Calculated properties

the reaction H2* → 2 H* on Ir(211) precovered with 9.1 O per nm², 1.09 nm² cell by rev-vdW-DF2 (remark: this method missed its lab check on clean surfaces' barriers; the layer has a lower arrangement that the search missed; the search may have missed a lower arrangement of the layer; the saddle is mainly another motion than the bond's breaking; the clean surface's value is doubtful) -> energy of the transition state less that on the clean surface, both relative to the gas 0.00 eV
the reaction Ru(C2H5)Cp(CO)2* → Ru(C2H5)(CO)2* + (Cp)* on Ru(10-15) precovered with 8.9 CO per nm², 1.69 nm² cell by optB88-vdW//rev-vdW-DF2 (remark: the same calculation in rev-vdW-DF2 missed its lab check on clean surfaces' barriers; the barrier may be far too high, as the path may not begin at the reactant's lowest pose; DFT didn't follow the whole path; it binds differently on the clean surface; the clean surface's value is doubtful) -> energy of the transition state less that on the clean surface, both relative to the gas 2.06 eV
the reaction Rh(Me-amd)(CO)2* + O* → Rh(CH3NC(CH3)NCH2)(CO)2* + OH* on Rh(111) precovered with 10.2 O per nm², 1.57 nm² cell, Me-amd: N,N'-dimethylacetamidinate by optB88-vdW//rev-vdW-DF2 (remark: the same calculation in rev-vdW-DF2 missed its lab check on clean surfaces' barriers; the barrier may be too high, as the path starts above the reactants' lowest state; the clean surface's cell may differ in width; it binds differently on the clean surface) -> energy of the transition state less that on the clean surface, both relative to the gas 2.42 eV